At the HSEsol level, the point defect Bi<sub>In</sub> in thortveitite-type indium disilicate (1 in 6) shows a calculated maximum gap around the Fermi energy of 4.349 eV and a calculated energy gap between occupied and unoccupied states of 4.349 eV.
In experiments on undoped AlAs (F-43m), the band gap is 2.16 eV (298 K). At the DFT-HSE06 level, the point defect Sb<sub>As</sub> in aluminum arsenide (AlAs) (P4<sub>2</sub>/mnm, tetragonal) (1 in 16) shows a calculated maximum gap around the Fermi energy of 1.957 eV and a calculated energy gap between occupied and unoccupied states of 1.957 eV.
At the DFT-HSE06 level, the point defect Na<sub>K</sub> in HgKRbTe (F-43m, cubic) (1 in 8) shows a calculated maximum gap around the Fermi energy of 2.234 eV and a calculated energy gap between occupied and unoccupied states of 2.234 eV.
At the DFT-HSE06 level, the point defect Sb<sub>Se</sub> (next to 1 Li and 3 Zn) in LiSe<sub>2</sub>TlZn (P3m1, trigonal) (1 in 12) (remark: doubtful: the cells may be in different spin or electronic states, so their differences needn't come from the stated change) shows a calculated maximum gap around the Fermi energy of 0.969 eV.
According to DFT-r2SCAN, the point defect Pb<sub>Ag</sub> in Ag<sub>2</sub>GeMgS<sub>4</sub> (Pmn2<sub>1</sub>, orthorhombic) (6.25% Pb) (remark: doubtful: the cell may not be fully relaxed) has a calculated maximum gap around the Fermi energy of 1.514 eV.
At the DFT-r2SCAN level, AgBi<sub>2</sub>LiSe<sub>4</sub> (P2/m, monoclinic) shows a calculated maximum gap around the Fermi energy of 0.585 eV and a calculated energy gap between occupied and unoccupied states of 0.585 eV.
As measured, undoped Ga0.25Al0.75As (alloy, F-43m) has a band gap of 2.0 eV (300 K, indirect, Schottky barrier photoresponse). According to DFT-HSE06, the point defect Sn<sub>Al</sub> (site 1 of 2) in ordered Ga<sub>0.25</sub>Al<sub>0.75</sub>As (I-42m, tetragonal) (1 in 15) has a calculated maximum gap around the Fermi energy of 2.052 eV and a calculated energy gap between occupied and unoccupied states of 0.000 eV.
According to DD-r²SCANH, PbN3Cl (P21/m) has a calculated maximum gap around the Fermi energy of 4.423 eV and a calculated energy gap between occupied and unoccupied states of 4.423 eV.